First-principles data

At the r2SCAN+rVV10 level, N2 on the clean bixbyite Y2O3(111) surface (intact molecule, surface coverage 0.52 nm^-2) shows a shortest bond from adsorbate N to surface Y of 2.75 Å and a largest change in N-N bond length on adsorption of 0.001 Å.